Simulation summary

We ran DFT (LDA) on monoclinic CsRbHfBr4I2 [Cm, No. 8] (remark: doubtful: it includes the strain energy of another functional's geometry) and found that its E_mix (ref. Rb2HfBr4I2 and Cs2HfBr4I2, both C2/m) is 2.655 meV atom⁻¹.